Computed values

[DFT (r2SCAN)] a-InGaZnO (In:Ga:Zn = 1:3:6), O atom (bonded to 1 In and 2 Zn at 1.89 to 2.02 Å), defect-free, quenched sample 7 (remark: such values missed their lab check; a learned potential made the glass): quadrupole coupling C_Q of ¹⁷O = 4.46 MHz, field-gradient asymmetry η = 0.46
[r2SCAN on HSE06 geometries] cubic Y2O3 in Ia-3, Hf on Y's site next to N on O's site, charge -1, spin 1/2, on the Y site with 6 O at a mean 2.28 Å, about C1 symmetry, nucleus: Hf with 1 N at 2.03 Å and 5 O at 2.09 to 2.35 Å, part of the defect, 3.58 Å from the atom with the most spin (remark: hardly checked against measurements for such a metal; the isotropic part lacks core polarization): isotropic ¹⁷⁷Hf hyperfine coupling a = 11.0 MHz, axial ¹⁷⁷Hf hyperfine coupling b (A∥ = a + 2b) = -0.11 MHz
[r2SCAN+rVV10] free-standing monolayer h-BN with a Stone-Wales defect and one adsorbed Cs atom, where it lands from above (remark: the atom heals the defect): Bader charge of Cs = 0.19 e, Hirshfeld moment of Cs = 0.73 μB, net spin moment = 1 μB, shortest Cs-N distance = 3.69 Å, shortest Cs-B distance = 3.71 Å
[hybrid DFT (HSE06)] sinoite (Si2N2O), nitrogen-on-oxygen antisite defect paired with an oxygen-on-nitrogen antisite defect, charge +1, spin 1/2, about C1 symmetry, nucleus: O with 3 Si at 1.77 to 1.79 Å, part of the defect, 2.86 Å from the atom with the most spin: isotropic ¹⁷O hyperfine coupling a = 3.25 MHz, axial ¹⁷O hyperfine coupling b (A∥ = a + 2b) = -0.11 MHz, quadrupole coupling eQVzz/h of ¹⁷O = 6.50 MHz, field-gradient asymmetry η = 0.05, net spin on the atom (in its Voronoi cell) = -0.002 electrons, net p spin on the atom (in its PAW sphere) = -0.001 electrons
[rev-vdW-DF2] hydroxylated wurtzite ZnO(0001) (5.6 bridging OH/nm²), band of the Mo-O stretch of OH bonded to Mo and Zn (mixed with the skeletal bend at Zn bonded to four O; one mode per cell) at the reacting site after the step O-H* + MoO2Cl2 → O-MoO2Cl* + HCl, 1.1 nm² cell (remark: not checked against measurements; the slab has an unscreened polarization field; the product may have lower forms): infrared intensity (per cell, field normal to the surface) = 0.0 km/mol
[r2SCAN molecular dynamics] aluminum fluoride AlF3, F recoil, α-AlF3 structure, bonded to 2 Al, 176-atom cell at 0 K, kicked along [0.7 0.3 -1 0.95], 28° from pointing at a bonded neighbour, on a line that passes 0.8 Å from the F atom 5.0 Å ahead (remark: not checked against measurements; from the kinematics of one head-on collision with a free atom): minimum Xe ion energy to give the threshold recoil (for any lasting damage) = 92.8 eV, minimum electron energy to give the threshold recoil (for any lasting damage) = 279 keV
[harmonic transition-state theory on optB88-vdW//rev-vdW-DF2] bond cleavage in H2O* yielding OH* and H* on the (111) facet of Rh after preadsorption of 1.9 C5H4Et per nm², 1.57 nm² cell (remark: the same calculation in rev-vdW-DF2 missed its lab check on clean surfaces' barriers): log10 of the forward rate constant in s⁻¹ (200 °C) = 4.8, log10 of the forward rate constant in s⁻¹ (300 °C) = 5.9, log10 of the forward rate constant in s⁻¹ (400 °C) = 6.7, log10 of the backward rate constant in s⁻¹ (300 °C, per site at unit coverages) = 6.7, log10 of the reaction probability per collision from the gas (300 °C, if the layer doesn't block it) = -4.3
[transition-state theory with Eckart tunneling on CCSD(T)//ωB97X-D3(BJ)] gas-phase oxidative addition of CH4 to IrCl(CO)2 to form IrH(CH3)Cl(CO)2 (remark: the same calculation in ωB97M-V missed its lab check on rates; may be far slower at low pressure; its basis overbinds saddles with such heavy atoms, so the barrier is probably too low): log10 of the rate constant in cm³ molecule⁻¹ s⁻¹ (100 °C, high-pressure limit) = -18.2, log10 of the rate constant in cm³ molecule⁻¹ s⁻¹ (200 °C, high-pressure limit) = -17.1, log10 of the rate constant in cm³ molecule⁻¹ s⁻¹ (300 °C, high-pressure limit) = -16.3, log10 of the rate constant in cm³ molecule⁻¹ s⁻¹ (400 °C, high-pressure limit) = -15.7
[rev-vdW-DF2//r2SCAN+rVV10] CF2 adsorbed on clean zinc-blende ZnS(110), coverage 0.82 per nm², intact (remark: the same calculation in r2SCAN+rVV10 missed its lab check; a bond of the surface opens): adsorption energy (negative if bound) = -0.90 eV
[HSE06 on r2SCAN geometries] In2O3 in the amorphous state, In atom (with a share of the trapped electrons; neighbours O at 2.15, 2.17 and 2.31 Å; nearest metal In at 2.99 Å; 1.66 Å from the defect) at an O vacancy with one H 2.5 Å away (charge -1; as H on metal; the missing O was bonded to 3 In; the metals nearest to the vacant site are In at 1.7 Å, In at 2.0 Å, In at 2.5 Å, In at 3.3 Å and In at 4.0 Å) (remark: such values missed their lab check, which had only other elements; a learned potential made the glass; it may ionize in a larger cell; metals trap two of the electrons, and in HSE06 such forms are almost never as stable as charge +1): quadrupole coupling C_Q of ¹¹⁵In = -307 MHz, field-gradient asymmetry η = 0.71
[DD-r2SCAN] tetragonal TiSrO3 in I4/mcm, tetragonal, nickel dopant on a titanium site, net spin 0 μB at charge 0 and 1 μB at charge -1 (remark: one charge is never the lowest (negative U); depends on the cell's size; may include a distortion of the host itself): transition level above valence band (0/-1) = 1.05 eV, transition level below conduction band (0/-1) = 2.71 eV
[DFT-PBEsol] amorphous-phase Ir65Ta35, melt-quenched (remark: a learned potential made the glass): density = 19.8 g/cm³
[HSE06 on r2SCAN geometries] amorphous InZnO_x (In/Zn = 2/1), In atom (bonded to 6 O at 2.04 to 2.37 Å), defect-free, quenched sample 8 (remark: such values missed their lab check, which had only other elements; a learned potential made the glass): quadrupole coupling C_Q of ¹¹⁵In = -311 MHz
[r2SCAN ΔSCF on r2SCAN+rVV10 geometries] bare TiSi2 (001) substrate (C54 phase), surface Ti atom (bonded to 7 Si, and to N of the adsorbate; 0.3 Å above the adsorbate-free surface's top heavy atom) beside intact adsorbed W(NtBu)2(NMe2)2, coverage 0.64 per nm² (remark: its lab check passed, but had no case like this; the thin slab distorts; the surface is metastable, as it has a lower form; partly dissociated, with a bond stretched by over 18%; its calibration, in a metal, may not carry over; a bond of the surface opens): core-level Ti 2p3/2 binding energy (from the Fermi level, calibrated to one measured line) = 454.16 eV
[r2SCAN+rVV10] hydrogenated amorphous SiCN with 21 atomic percent hydrogen (simulated as Si46N32C26H28), one H2O molecule, at one cell's bottleneck, in a ring of 10 Si, 6 C and 4 N atoms, centred 1.71 Å from the nearest atom of the undisturbed glass, closest contact H to H 1.60 Å, at the transition state (remark: the glass is a bond-switching model; for the intact gas, which may also react with the glass): harmonic wavenumber of the guest with the glass held still (highest mode) = 3700 cm-1, harmonic wavenumber of the guest with the glass held still (2nd highest mode) = 3370 cm-1, harmonic wavenumber of the guest with the glass held still (3rd highest mode) = 1620 cm-1, harmonic wavenumber of the guest with the glass held still (4th highest mode) = 700 cm-1, harmonic wavenumber of the guest with the glass held still (5th highest mode) = 510 cm-1, harmonic wavenumber of the guest with the glass held still (6th highest mode) = 360 cm-1
[rev-vdW-DF2] dissociation of adsorbed Ni(CO)4 into adsorbed Ni(CO)3 and CO on Si-terminated NiSi2(111) with 15.6 preadsorbed Ni atoms per nm², 1.15 nm² cell (remark: this method puts whole depositions too far uphill; an adsorbed state may be short-lived; it may split as it lands): reaction energy (each species adsorbed separately) = -2.75 eV
[r2SCAN+rVV10] freestanding MgO thin film with (100) surfaces and 8 cation layers derived from the Fm-3m rocksalt structure, 2×2 cell, with 4 HF taken up on each face per 35 Å² cell (remark: not checked against measurements): mean bond length in cation layer 1 (counted from the surface, mean of both faces) = 2.009 Å, mean bond length in cation layer 2 (counted from the surface, mean of both faces) = 2.096 Å, mean bond length in cation layer 3 (counted from the surface, mean of both faces) = 2.095 Å, mean bond length in cation layer 4 (counted from the surface, mean of both faces) = 2.094 Å
[r2SCAN+rVV10] atomic N on a single PtS2 sheet (1T polytype, isolated adatom) (remark: not checked against measurements; one such structure, met by chance): adsorption energy from the free atom, once it has entered or rearranged the surface = -2.270 eV
[DFT (r2SCAN)] V_O near the a-Y2O3/a-SiO2 interface, 0.2 Å into the amorphous SiO2 from interface 1, at a site bonded to 2 Si + 1 Y (remark: one site in one model; not converged with the cell's size; the same calculation in HSE06 missed its lab check): transition level above valence band of amorphous Y2O3 (+2/0) = 0.62 eV
[harmonic transition-state theory on rev-vdW-DF2] splitting of adsorbed Ir(acac)(CO)2 into Ir(CH3C(O)CC(CH3)O)(CO)2* and H* on Ir(111) with a preadsorbed NH density of 3.7 per nm², 1.61 nm² cell, acac: acetylacetonate (remark: this method missed its lab check on clean surfaces' barriers; the layer has a lower arrangement that the search missed; the barrier may be far too high, as the path may not begin at the reactant's lowest pose; the search may have missed a lower arrangement of the layer; may be too fast, as any rise to the separated fragments isn't counted): log10 of the forward rate constant in s⁻¹ (200 °C) = 2.9, log10 of the forward rate constant in s⁻¹ (300 °C) = 4.6, log10 of the forward rate constant in s⁻¹ (400 °C) = 5.8, log10 of the reaction probability per collision from the gas (300 °C, if the layer doesn't block it) = 0.0
[DFT (r2SCAN)] amorphous InGaO_x (In/Ga = 1/5), O atom (bonded to 1 In and 2 Ga; 2.31 Å from the defect) at an O vacancy holding two H (charge 0; as two H on metals; the missing O was bonded to 1 In and 2 Ga; nearest metals Ga at 1.6 Å, Ga at 2.1 Å, In at 2.4 Å, Ga at 3.2 Å and Ga at 3.6 Å) (remark: not checked against measurements; a learned potential made the glass; with the core hole its sign may differ): initial-state O 1s binding-energy shift (relative to its element's mean in the defect-free film) = -0.31 eV, initial-state O 1s binding-energy shift (relative to the same atom without the defect) = 0.08 eV
[ωB97M-V//ωB97X-D3(BJ)] gas-phase reaction SiBr3OCH3 + CH3OH → SiBr2(OCH3)2 + HBr (remark: this method missed its lab check on activation energies): activation enthalpy at 298 K (from separated reactants, singlet path) = 47.1 kJ/mol
[PBE0-D3(BJ) on r2SCAN+rVV10 geometries] amorphous Hf2Si2O5N2, reaction Si-N + H2 → Si-H + H-N of one molecule with one Si-N bond, at one 1.74 Å bond picked as typical, with the attacked Si bonded to 1 O and 3 N, and the leaving N to 2 Si and 1 Hf at angles of 91° and 138° to the bond (remark: a learned potential made the glass): theoretical gap of the cell at Γ (before the molecule comes) = 4.85 eV, theoretical gap of the cell at Γ (with the molecule beside it, before it reacts) = 4.90 eV
[DFT (r2SCAN)] gallium nitride GaN, lithium dopant on a gallium site paired with a scandium dopant on a gallium site, charge -2 (remark: such values missed their lab check): initial-state N 1s binding-energy shift from the perfect crystal (one atom 1.3 Å from the defect's centre) = -2.22 eV, initial-state N 1s binding-energy shift from the perfect crystal (one atom 2.1 Å from the defect's centre) = -1.63 eV, initial-state N 1s binding-energy shift from the perfect crystal (mean over 2 atoms 2.7 Å from the defect's centre) = -1.23 eV, initial-state N 1s binding-energy shift from the perfect crystal (mean over 2 atoms 3.1 Å from the defect's centre) = -1.82 eV, initial-state N 1s binding-energy shift from the perfect crystal (one atom 3.5 Å from the defect's centre) = -1.04 eV
[hybrid DFT (HSE06)] 2H-WSe2 in P63/mmc, hexagonal, phosphorus dopant on a selenium site, net spin 1 μB at charge 0 and 0 μB at charge -1 (remark: such barriers missed their lab check, and real ones can be far lower): Marcus capture barrier (hole capture at charge -1) = 0.07 eV
[DLPNO-CCSD(T)/CBS//B3LYP-D4 plus ωB97M-V/SMD solvation with no outer waters] reaction [Ir(H2O)6]³⁺ + C5H7O2⁻ ⇌ [Ir(C5H7O2)(H2O)4]²⁺ + 2 H2O in aqueous solution, ligand, in any protonation state: acetylacetonate (remark: the same calculation in ωB97M-V/SMD missed its lab check; the method's mean absolute error on like measurements is 9.5 log units): log10 of the binding constant at 25 °C = 30.9
[hybrid DFT (HSE06)] 4H-SiC in P63mc, Mg on Si's site next to interstitial F, on the hexagonal site of Si, net spin 1 μB at charge -2 and 0 μB at charge -3 (remark: one charge is never the lowest (negative U); the pair isn't bound at some charges; from an extrapolated curve; such barriers missed their lab check, and real ones can be far lower): classical capture barrier from the configuration-coordinate curves (hole capture at charge -3) = 1.65 eV
[r2SCAN+rVV10] H/Si0.5Ge0.5(100)-(2×1) at a coverage of one H on each dimer atom, etch step (*Si)GeH3 + *Ge-H → *Si + *Ge + GeH4(g) (GeH4 leaving, with a neighbour's H; once the site has reacted with 2 H2), at the Ge that starts bonded to H at 1.53, H at 1.53, H at 1.54 and Si at 2.40 Å, whose 2.40 Å bond breaks, 1.22 nm² cell (remark: this method missed its lab check on desorption; may include the relief of strain in an etched pit; one random arrangement of the alloy): reaction energy (to the separated products) = 1.45 eV, desorption energy of the gaseous product = 0.26 eV
[r2SCAN + one-dimensional multiphonon theory with HSE06 coupling] indium gallium zinc oxide InGaZnO4 in P2/m, monoclinic, aluminum dopant on a gallium site paired with an oxygen interstitial, with its cations ordered, net spin 1 μB at charge -1 and 0 μB at charge -2, in a metastable form at charge -2 (remark: one charge is never the lowest (negative U); the pair isn't bound at some charges; one vibration describes it poorly; from an extrapolated curve; other routes probably dominate; such values missed their lab check badly, and real capture can be far faster): direct multiphonon capture cross-section at 300 K (hole capture at charge -2) = 6.2e-15 cm²
[LAK on r2SCAN geometries] amorphous InZnO_x (In/Zn = 1/3), Zn atom (bonded to 3 O; 1.15 Å from the defect) at an O vacancy (charge 0; the missing O was bonded to 4 Zn; nearest metals Zn at 1.2 Å, Zn at 1.5 Å, Zn at 2.6 Å, Zn at 3.0 Å and Zn at 3.0 Å) (remark: such values missed their lab check; a learned potential made the glass; it may ionize in a larger cell; includes a lasting rearrangement of the glass): quadrupole coupling C_Q of ⁶⁷Zn = -15.2 MHz
[optB88-vdW//rev-vdW-DF2] the reaction HCl* → Cl* + H* on Ru/Si-terminated CsCl-type RuSi(110) precovered with 8.2 Cl per nm², 0.97 nm² cell (remark: not checked against measurements; the surface itself rearranges; the layer rearranges into a higher form than its reference, and a lower one may exist; the layer rearranges into a lower form than its reference; the layer has a lower arrangement that the search missed; the search may have missed a lower arrangement of the layer): reaction energy (each species adsorbed separately) = 0.39 eV
[PBE0-D3(BJ) on r2SCAN+rVV10 geometries] H-free amorphous silicon oxycarbide with 9 at.% C (Si42C10O64 model), reaction Si-O + H2S → Si-SH + H-O of one molecule with one Si-O bond, at one 1.67 Å bond picked as typical, with the attacked Si bonded to 3 O and 1 C, and the leaving O to 2 Si at an angle of 131° to the bond (remark: not checked against measurements; the glass is a bond-switching model): energy of the molecule beside the bond before it reacts (relative to the free gas and the empty glass) = -0.53 eV